According to r²SCAN+D3(BJ), C10H14MgN4O8 (#2) (at p = 1 GPa) has a calculated band gap of 3.46 eV.